ThBeB (thorium beryllium boride) (space group P-6m2)
functional: DFT (r2SCAN)
density ρ: 8.95 g/cm^3
decomposition energy (negative if stable): 114 meV/atom
cohesive energy (E_coh): 5.53 eV per atom
total DOS at the Fermi energy: 0.48 per eV per atom

intermetallic LiRh2Ga (space group Fm-3m)
functional: DFT (r2SCAN)
density ρ: 9.18 g/cm^3
decomposition energy (negative if stable): 9 meV/atom
cohesive energy (E_coh): 4.38 eV per atom
total DOS at the Fermi energy: 0.52 per eV per atom

NaAuSb (space group P63/mmc)
functional: DFT (r2SCAN)
density ρ: 7.54 g/cm^3
decomposition energy (negative if stable): 87 meV/atom
total DOS at the Fermi energy: 0.52 per eV per atom

intermetallic NaPaPt4 (space group F-43m)
functional: DFT (r2SCAN)
density ρ: 15.91 g/cm^3
decomposition energy (negative if stable): 29 meV/atom
cohesive energy (E_coh): 5.84 eV per atom
total DOS at the Fermi energy: 0.50 per eV per atom